## antipolar Pbca phase of ZrO2 with Al substituted on 6.25% of the cation sites and 1.56% of the O sites vacant for charge compensation, lattice-matched to the polar phase's (001) plane under -2% biaxial strain, own minimum-energy orientation, cation disorder from a single Zr30Al2O63 SQS
DFT-LDA results
remark: not checked against measurements
shortest edge of the pseudocubic cell: 4.900 Å
middle edge of the pseudocubic cell: 5.086 Å
longest edge of the pseudocubic cell: 5.191 Å

## tetragonal Hf0.5Zr0.5O2 (P42/nmc), lattice-matched to the polar phase's (101) plane under -1% biaxial strain, own minimum-energy orientation, cation disorder from a single Hf16Zr16O64 SQS
GGA-PBEsol results
remark: not checked against measurements
shortest edge of the pseudocubic cell: 4.984 Å
middle edge of the pseudocubic cell: 5.073 Å
longest edge of the pseudocubic cell: 5.183 Å

## Sr-doped monoclinic HfO2 (P21/c) with Sr on 3.12% of cation sites and charge-compensating vacancies on 1.56% of O sites, lattice-matched to the polar phase's (001) plane under -2% biaxial strain, own minimum-energy orientation, cation disorder from a single Hf31SrO63 SQS
GGA-PBEsol results
remark: not checked against measurements
shortest edge of the pseudocubic cell: 4.922 Å
middle edge of the pseudocubic cell: 5.135 Å
longest edge of the pseudocubic cell: 5.357 Å

## monoclinic (P21/c) Hf0.5Zr0.5O2 with Ga on 12.5% of the cation sites and Nb on 12.5% of the cation sites, stress-free, one quasi-random Hf12Zr12Ga4Nb4O64 cell
r2SCAN meta-GGA results
remark: not checked against measurements
shortest edge of the pseudocubic cell: 5.086 Å
middle edge of the pseudocubic cell: 5.107 Å
longest edge of the pseudocubic cell: 5.330 Å